| Compound | Space group | Case | Functional | Remark | Result |
|---|---|---|---|---|---|
| C3Hf4N(100) slab | I4/mmm | - | r²SCAN | - | E_surf 1.8 J m⁻² |
| CdSb2Se4 | C2/m | - | r²SCAN | - | crystal density 5.19 g/cm³; decomposition energy ΔEd (compound minus competing phases) 20 meV atom⁻¹; atomisation energy per atom 2.72 eV atom⁻¹ |
| CsGaS3 | P21/c | - | r²SCAN+rVV10 | - | crystal density 3.51 g/cm³; decomposition energy ΔEd (compound minus competing phases) 13 meV atom⁻¹; atomisation energy per atom 3.62 eV atom⁻¹ |
| FeNbSi2 | Pbam | - | r²SCAN | - | bulk modulus 179 GPa |
| delafossite CuFeO2 | - | - | r²SCAN+U (on a learned potential's structures, which DFT didn't relax again where its forces were small, with any size correction from that potential's own relaxations) | here with no correction for the supercell's size | diffusion barrier of oxygen vacancies along the easiest route 0.70 eV |
| Pd13S2(001) slab | P-1 | - | BEEF-vdW, on RPBE's structures | - | BEEF-vdW hydrogen adsorption energy E_ads -0.25 eV; BEEF-vdW sulfur adsorption energy E_ads -1.39 eV; difference in adsorption energies ΔE_ads(H) − ΔE_ads(S) at the BEEF-vdW level 1.14 eV |
| Fe5Ir7 | Cmmm | (061) surface | r²SCAN | - | E_surf 2.4 J m⁻² |
| Cd2Se3Zn | Imm2 | - | HSE06 | - | average volume per atom 27 A^3/atom |